crystal; space group; system; theory; result
HgSnS3; P21/m; -; HSE06+D3; ΔHf -0.37 eV atom⁻¹
Mg₄VO₅; C2/m; temperature: 300, grain: 50; Boltzmann equation in r²SCAN+U; "average phonon linewidth-to-frequency ratio at 300 K from the Boltzmann transport equation with r2SCAN+U 0.68 %; proportion of κ_lat due to intermode phonon tunnelling at 300 K (Boltzmann transport, r²SCAN+U) 1.82 %"
ScZr₄S₈; R-3m; -; r²SCAN; atomic volume 21.3 Å³/atom
SrPdIn₄; Cmcm; -; linear response in r²SCAN; r2SCAN electron-phonon coupling constant λ including any spin-orbit correction 0.43
Sc₂MgZn₃(01-18) slab; P-3m1; -; r²SCAN; specific surface energy 1.42 J/m2
orthorhombic LaYO₃; -; -; r²SCANh, of the electrons alone, at long wavelengths; "birefringence δ 0.059; refr. index 2.015"
Mg₂In₆Sn; P-1; -; r²SCAN; ΔHf -0.05 eV atom⁻¹
Mg2In3CrS8; R-3m; -; Boltzmann equation in the hybrid HSE06; "ratio of coherences' conductivity κC to total lattice thermal conductivity at 300 K (Boltzmann equation, HSE06) 4.14 %; average phonon broadening relative to mode frequency at 300 K from the BTE with the HSE06 hybrid functional 1.68 %"
ErFe6Ga6; Immm; -; r²SCAN; "G-modulus 73 GPa; Young's modulus E 184 GPa"
MgGa₂GeN₄(110) slab; I-42m; -; r²SCAN; specific surface energy 1.99 J/m2
Bi₃B₅O₁₂; Pnma; -; r²SCAN, without spin-orbit coupling, over all directions; electron effective mass 1.28 m_0
Au3Al; Pmmn; -; r²SCAN; "RMS Fermi velocity vF,rms 11.82 10⁵ m/s; plasma frequency along the a axis 8.55 eV; ωp (E ∥ b) 7.35 eV; unscreened plasma frequency along c 6.54 eV"